DFT results

triclinic CaAuF5 (P-1, No. 2) / SevenNet-l3i5 (machine-learned potential) (remark: without LO-TO splitting) / top zone-centre optical mode 565 cm⁻¹
rhombohedral MgTe (R3m, No. 160) / r2SCAN (remark: doubtful: two programs disagree under PBEsol; without LO-TO splitting) / top zone-centre optical mode 272 cm⁻¹
monoclinic SbSBr (C2/m, No. 12), pressure: 2 GPa / HSE06+D3 / calculated lowest direct bandgap 2.216 eV [expt.: SbSBr (Pnma) at ambient pressure: optical gap = 2.2 eV (approximate, light absorption)]
PbGeO4 (P-421m), on the lattice of SnGeO4 / r2SCAN / calculated E_gap 0.88 eV
hexagonal HfGe2 (P6222, No. 180) / PBEsol (remark: without LO-TO splitting) / top zone-centre optical mode 222 cm⁻¹
orthorhombic Ge2SiN4 (Imma, No. 74), biaxial ε∥ = -2.25%, (001) plane / PET-OMAD-S (machine-learned potential) / elastic strain energy 14.28 meV/atom / avg. in-plane stress (+ = tension) -11.11 GPa
monoclinic RbTlIn2Cl4 (P2/m, No. 10) / SCAN (remark: doubtful) / harmonic mean of the directional hole effective masses 0.459 m_e
Mg4TaNbN6 (C2) / PET-OMAD-S (machine-learned potential) / formation energy from the elements -1.17 eV atom⁻¹
cubic HfOsIrAl (F-43m, No. 216) / rSCAN / calculated E_gap 0.46 eV
monoclinic Al4TeSe2S (Pm, No. 6) / r²SCAN+D3(BJ) / calculated E_gap 1.44 eV
monoclinic GeSn4C (Cm, No. 8), pressure: 4.5 GPa / HSE06 / density of states within about 0.2 eV of the Fermi energy 0.093 states/eV per atom
cubic Pt2Al (Fm-3m, No. 225), in the Au2Al lattice / r²SCAN-L / density of states within about 0.2 eV of the Fermi energy 0.299 states/eV per atom / average band velocity magnitude at EF 9.764 10⁵ m/s
hexagonal BaAl5 (P6/mmm, No. 191), in the BaGa5 lattice / r2SCAN / density of states within about 0.2 eV of the Fermi energy 0.403 states/eV per atom / polarization-averaged intraband plasma energy 6.248 eV / ab-plane unscreened plasma frequency 7.289 eV / c-axis Drude plasma frequency 3.292 eV / direction-averaged resistivity scaling figure of merit (ρ0λ) 12.15 10⁻¹⁶ Ω m² / (ρλ)_ab 9.354 10⁻¹⁶ Ω m²
monoclinic Mg7S2Se2Te3 (C2/m, No. 12) / HSE06 / calculated lowest direct bandgap 1.412 eV
cubic CoZnSb (F-43m, No. 216) / PBEsol+DMFT / largest long-lived d-shell local moment in the paramagnetic state 0.201 μB / instantaneous d-shell moment (maximum over sites) 1.329 μB / mass enhancement factor 1.375
monoclinic SrPb2Br5Cl (Cm, No. 8) / PBEsol+D3(BJ) (remark: doubtful: it includes the strain energy of another functional's geometry) / formation energy from the elements -1.56 eV atom⁻¹